With DFT-r2SCAN, we obtain for Ti substituting for Hf in Hf2Cr3Ir (P63/mmc) (25% Ti) a lattice constant a of 4.896 Å, a lattice constant c of 8.489 Å, a mean distance from the doped site to its 16 nearest neighbours of 2.943 Å and a change in volume per atom of -2.087 %.
With DFT-r2SCAN, we obtain for WMo₆ (I4/mmm, #139) a lattice constant a of 3.152 Å, a lattice constant c of 22.08 Å, a density of 11.50 g/cm³, a mean distance to the nearest neighbour of 2.730 Å and a shortest distance between two atoms of 2.729 Å.
With DFT-r2SCAN, we obtain for BaAgO₂ (P4/mmm, #123) a lattice constant a of 4.274 Å.
Calculations on Ba₄As₂S (Fd-3m, #227) with DFT-HSE06 yield a lattice constant a of 13.50 Å, a density of 3.946 g/cm³, a mean distance to the nearest neighbour of 3.175 Å and a mean distance from S to its 4 nearest neighbours of 3.144 Å.
With DFT-PBEsol, we obtain for H₄CoO₂Br₂ (C2/m, #12) a lattice constant a of 9.020 Å, a lattice constant b of 8.350 Å and a lattice constant c of 3.713 Å.
With r2SCAN+D3(BJ), we obtain for Sb₂SeTe₂ (P2₁/m, #11) a lattice constant a of 7.292 Å, a lattice constant b of 4.200 Å and a lattice constant c of 10.48 Å.
Calculations on Ag on the Al site (Ag_Al) (site 3 of 3) in RuAl₆ (Cmcm, #63) (substitution level 1/24) with DFT-r2SCAN yield a lattice constant a of 7.548 Å, a lattice constant b of 6.542 Å, a lattice constant c of 8.850 Å, a mean distance from the doped site to its 11 nearest neighbours of 2.844 Å and a change in volume per atom of 0.745 %.
With DFT-HSE06, we obtain for P on the O site (P_O) (4-fold site) in perovskite YGaO₃ (substitution level 1/24) a lattice constant a of 5.569 Å, a lattice constant b of 7.696 Å, a lattice constant c of 5.321 Å, a mean distance from the doped site to its 4 nearest neighbours of 2.440 Å and a change in volume per atom of 4.187 %.
With DFT-r2SCAN, we obtain for La₂Rh₃AuSb₄ (C222, #21) a lattice constant a of 6.545 Å, a lattice constant b of 6.571 Å and a lattice constant c of 10.43 Å.
Calculations on Si on the Ga site (Si_Ga) in a sheet of InGaSSe (substitution level 1/9) with DFT-r2SCAN yield a lattice constant a of 3.838 Å, a height between the outermost atoms of 5.007 Å, a mean distance from the doped site to its 4 nearest neighbours of 2.323 Å and a change in area per atom of 1.311 %.
Calculations on Hf₄GaGeB₂ (Amm2, #38) with DFT-r2SCAN yield a lattice constant a of 13.88 Å, a lattice constant b of 3.389 Å, a lattice constant c of 5.868 Å, a density of 10.56 g/cm³, a mean distance to the nearest neighbour of 2.491 Å and a mean distance from Ga to its 6 nearest neighbours of 2.976 Å.
Calculations on La substituting for Ca in CaCuF5 (P-1) (1 in 4) with DFT-PBEsol (remark: not the ground state; doubtful: the cells may be in different spin or electronic states, so their differences needn't come from the stated change) yield a lattice constant a of 5.518 Å, a lattice constant b of 5.516 Å, a lattice constant c of 7.741 Å and a change in volume per atom of 3.234 %.
With r2SCAN+D3(BJ), we obtain for Nb on the Ti site (Nb_Ti) (next to 3 Se and 3 Te) in Ti₂Pd₃Te₈Se₂ (P3m1, #156) (substitution level 1/6) a lattice constant a of 3.890 Å, a lattice constant c of 28.70 Å, a mean distance from the doped site to its 6 nearest neighbours of 2.737 Å and a change in volume per atom of 0.099 %.
With DFT-r2SCAN, we obtain for Fe on the Zn site (Fe_Zn) in Zr₃Zn₄Se (I4/mcm, #140) (substitution level 1/16) a lattice constant a of 7.366 Å, a lattice constant c of 10.33 Å, a mean distance from the doped site to its 3 nearest neighbours of 2.535 Å and a change in volume per atom of -0.269 %.
With DFT-r2SCAN, we obtain for vanadium on the Cu site (site 1 of 2) in kesterite-type CZTSe (substitution level 1/8) a lattice constant a of 5.752 Å, a lattice constant c of 11.40 Å, a mean distance from the doped site to its 4 nearest neighbours of 2.486 Å and a change in volume per atom of 1.997 %.
Calculations on filled skutterudite Co₄SnSb₁₂ with DFT-r2SCAN yield a lattice constant a of 9.136 Å.
With DFT-r2SCAN, we obtain for Cr on the Au site (Cr_Au) in AuIn₂ (Fm-3m, #225) (substitution level 1/8) a lattice constant a of 6.573 Å, a mean distance from the doped site to its 8 nearest neighbours of 2.836 Å and a change in volume per atom of -0.036 %.
Calculations on Cu₃VS₃Te (R3m, #160) with DFT-r2SCAN yield a lattice constant a of 7.942 Å and a lattice constant c of 9.151 Å.
With DFT-r2SCAN, we obtain for N substituting for C (site 4 of 8) in TiSi7C8 (P3m1) (12.5% N) a lattice constant a of 3.093 Å, a lattice constant c of 20.39 Å, a mean distance from the doped site to its 4 nearest neighbours of 1.885 Å and a change in volume per atom of -0.963 %.
With DFT-r2SCAN, we obtain for CaYNi2As2 (P-3m1) a lattice constant a of 4.008 Å and a lattice constant c of 8.069 Å.
With DFT-r2SCAN, we obtain for HfV₆Ge₆ (P6/mmm, #191) a lattice constant a of 5.144 Å, a lattice constant c of 8.399 Å, a density of 7.937 g/cm³, a mean distance to the nearest neighbour of 2.605 Å and a shortest distance between two atoms of 2.561 Å.
Calculations on ZrRuAl (P-62m, #189) with DFT-r2SCAN yield a lattice constant a of 7.289 Å, a lattice constant c of 3.322 Å, a density of 7.147 g/cm³, a mean distance to the nearest neighbour of 2.662 Å and a shortest distance between two atoms of 2.551 Å.
With DFT-r2SCAN, we obtain for SrHfO₃ (strontium hafnate) (Pnma, #62) a lattice constant a of 5.798 Å, a lattice constant b of 8.164 Å and a lattice constant c of 5.769 Å. As measured, SrHfO3 (Pnma) has a = 4.069 Å (perovskite, on the paper's own axes).
Calculations on Ag₂BiAlS₄ (Pmn2₁, #31) with DFT-r2SCAN yield a lattice constant a of 8.930 Å, a lattice constant b of 6.715 Å and a lattice constant c of 6.368 Å.
With DFT-r2SCAN, we obtain for Rb₂ReBr₆ (Fm-3m, #225) (remark: not the ground state) a lattice constant a of 10.59 Å. As measured, Rb2ReBr6 (Fm-3m) has a = 10.49 Å (K2PtCl6 type, X-ray powder diffraction).
With DFT-r2SCAN, we obtain for Ta2RuSi2 (C2/m) a lattice constant a of 8.574 Å, a lattice constant b of 8.573 Å and a lattice constant c of 4.065 Å.
Calculations on Cr on the Mn site (Cr_Mn) in MnCuZn₆ (P4/mmm, #123) (substitution level 1/4) with DFT-r2SCAN yield a lattice constant a of 3.920 Å, a lattice constant c of 7.071 Å, a mean distance from the doped site to its 12 nearest neighbours of 2.718 Å and a change in volume per atom of 0.438 %.
With DFT-r2SCAN, we obtain for Sr₂MgIr₄Sb₃ (C222, #21) a lattice constant a of 6.194 Å, a lattice constant b of 6.201 Å and a lattice constant c of 11.16 Å.
Calculations on CuS (copper monosulfide) (F-43m, #216) with DFT-r2SCAN yield a lattice constant a of 5.165 Å, a density of 4.608 g/cm³, a mean distance to the nearest neighbour of 2.237 Å and a mean distance from Cu to its 4 nearest neighbours of 2.237 Å. As measured, CuS (P63/mmc) has a density of 4.68 g/cm³. As measured, CuS (zincblende, F-43m) has a = 5.387 Å (film, electron diffraction).
Calculations on IrRh₂Ni₂Al₅ (R3m, #160) with DFT-r2SCAN yield a lattice constant a of 4.159 Å, a lattice constant c of 25.56 Å, a density of 8.462 g/cm³, a mean distance to the nearest neighbour of 2.510 Å and a shortest distance between two atoms of 2.482 Å.
With DFT-r2SCAN, we obtain for TiNbMnRu (P4mm, #99) a lattice constant a of 3.062 Å and a lattice constant c of 6.127 Å.
Calculations on TaCu3Zn2 (P4/mmm) with DFT-r2SCAN yield a lattice constant a of 2.823 Å and a lattice constant c of 9.949 Å.